metal-ferroelectric-metal stack of (001)-oriented P4mm PbZr$_{0.5}$Ti$_{0.5}$O$_{3}$ and Pt(001) electrodes at zero bias, 17 cation planes thick, ending in PbO, ordered alloy, fcc Pt strained to fit the film, abrupt single-domain model / r2SCAN+rVV10 (remark: not checked against measurements) / out-of-plane internal field E$_{int}$ in the film (positive if parallel to the polarization): -1.4 MV/cm
a free-standing (101) film of 8 cation layers cut from polar orthorhombic (Pca21) HfO2, polar axis c, with 2 × (OH⁻ added on the positive face and H⁺ added on the negative face) per 36 Å² cell / PBEsol on r2SCAN+rVV10 geometries (remark: not checked against measurements; includes the effect of the field from its faces' net charge) / surface excess energy per unit area relative to the parent crystal and gaseous H$_{2}$O at 0 K, averaged over both sides: 1.014 J/m2 / total energy referenced to the bulk monoclinic (P21/c) crystal and isolated H$_{2}$O molecules at T = 0 K: 348.0 meV per cation / adsorption energy ΔE$_{ads}$ of H$_{2}$O on the bare slab, normalized per pair of surface charges added (negative if stabilizing): -2.171 eV
W [No. 229], under equibiaxial tensile strain in the (110) plane, relaxed along the normal / r²SCAN (remark: not checked against measurements; in r2SCAN an instability sets in before the peak) / ideal biaxial strength (first maximum of the true stress): 30.2 GPa / biaxial engineering strain at peak stress: 10 % / ideal biaxial strength normalised to the biaxial modulus (σ$_{max}$/M): 0.052
bare C54-TiSi2(001) versus amorphous SiO2 with 4.1 OH per nm², initial uptake of tricarbonyl(trimethylenemethane)ruthenium after the inhibitor trimethoxy(propyl)silane (100 Pa; a full layer wherever it stays), precursor at 10 Pa / transition-state theory on rev-vdW-DF2//r2SCAN+rVV10 (no better than guessing on published processes) (remark: this method missed its lab check on sticking probabilities; first steps on ideal surfaces, not a film's selectivity; one patch of a glass that a learned potential made; the limits are for a further step that takes 1 s or no time; the reference surface relaxed to a lower form; the slab has a lower form; this approach missed its lab check on selectivity; uptake on TiSi2(001) is rough) / log₁₀ of uptake rate on TiSi$_{2}$(001) over SiO$_{2}$ (lower limit, 150 °C): 2.6 / log₁₀ of uptake rate on TiSi$_{2}$(001) over SiO$_{2}$ (lower limit, 250 °C): 7.9 / log₁₀ of uptake rate on TiSi$_{2}$(001) over SiO$_{2}$ (lower limit, 350 °C): 7.5 / upper limit of lg(R_TiSi$_{2}$(001)/R_SiO$_{2}$) at T = 150 °C: 5.9 / upper limit of lg(R_TiSi$_{2}$(001)/R_SiO$_{2}$) at T = 250 °C: 10.3 / upper limit of lg(R_TiSi$_{2}$(001)/R_SiO$_{2}$) at T = 350 °C: 11.6
Mo_4 cluster on 1L-WSe$_{2}$, adsorption only, no surface reaction / HSE06+D3(BJ)//r2SCAN+rVV10 (remark: the same calculation in r2SCAN+rVV10 missed its lab check; rests on an intact structure that is metastable against reacting with the surface; the program warned about an electronic state) / energy of the heaped or upright form less the flat-lying form: -0.30 eV
the reaction CH3CH2CH2* → CH3CHCH2* + H* on Al/Sc-terminated Al3Sc(111) / RPBE//rev-vdW-DF2 / activation energy (E$_{a}$) relative to the adsorbed reactant state: 0.80 eV
cadmium telluride CdTe [No. 216], Li interstitial at the (111) ISF, in the q = +1 charge state / HSE06 on r2SCAN geometries (remark: not checked against measurements) / minimum segregation energy over sites in the planar fault, for the side of the polar fault on which the defect has the lower energy, negative if bound to the fault: 0.146 eV / minimum segregation energy over sites near the planar fault, for the side of the polar fault on which the defect has the lower energy, negative if bound to the fault: 0.003 eV
SiClF$_{2}$* decomposition to SiClF* + F* on the Si termination of C49-TiSi$_{2}$(021) in the a < c < b cell setting / RPBE//rev-vdW-DF2 / activation energy (E$_{a}$) relative to the adsorbed reactant state: 0.78 eV
wurtzite GaN co-doped with Ca (16.7% of cation sites) and Ta (8.33% of cation sites), 0 GPa, Ga$_{36}$Ca$_{8}$Ta$_{4}$N$_{48}$ quasirandom supercell, single configuration, one polar domain / GGA-PBEsol (remark: not checked against measurements) / elastic modulus C11: 249 GPa / elastic modulus C12: 117 GPa / elastic modulus C13: 102 GPa / elastic modulus C33: 237 GPa / elastic modulus C44: 63 GPa
wurtzite GaN with O on 6.25% of the anion sites and compensating vacancies on 2.08% of the cation sites, stress-free, Ga47N45O3 cell / r²SCAN (remark: the same calculation in HSE06 missed its lab check) / calculated band-gap energy (counting any defect levels): 1.80 eV
amorphous In-Ga-Zn-O (In:Ga:Zn = 1:3:2), O atom (bonded to 1 In, 1 Ga and 1 Zn at 1.83 to 2.09 Å), quenched, defect-free, sample ID 3 / r2SCAN with semicore states (remark: such values missed their lab check; a learned potential made the glass) / ¹⁷O quadrupole coupling C_Q (eQV_zz/h): 5.25 MHz
Ir/TiN(111) (Ti-terminated, clean), single adatom / r2SCAN+rVV10 (remark: this method missed its lab check on barriers; the program warned about an electronic state; the slab's magnetism may be an artefact) / ΔE$_{hop}$, easy direction: 0.346 eV
gas-phase dissociative electron attachment e⁻ + InCl(NEt2) → In(NEt2)⁻ + Cl / PBE0-D3(BJ)//ωB97X-D3(BJ) (remark: not checked against measurements) / 0 K thermochemical threshold energy: 2.36 eV
gas-phase dissociation ReMe4⁺ → ReMe3⁺ + CH3 / ωB97M-V//ωB97X-D3(BJ) (remark: not checked against measurements) / fragmentation energy at 0 K: 3.04 eV
surface decomposition of C$_{2}$H$_{5}$* to CH$_{3}$CH* + H* on the Al termination of Al$_{3}$Ta(110) / optB88-vdW//rev-vdW-DF2 (remark: not checked against measurements) / reaction energy E$_{rxn}$, non-interacting separate adsorbates: 0.58 eV
zinc-blende GaSb, substitutional germanium impurity at the gallium site, charge state +1, free-carrier scattering neglected, defect concentration 1 × 10²⁰ cm⁻³ / PBEsol (partly with r2SCAN force constants) + T-matrix and Boltzmann transport (remark: the same calculation in r2SCAN missed its lab check on dopants that give free carriers; the defect's scattering is probably a little low; the change in the bonds probably reaches beyond the atoms calculated; the host's gap nearly or wholly closes in this functional) / lattice thermal conductivity at 300 K with defect scattering from force-constant changes only: 28.0 W/(m·K)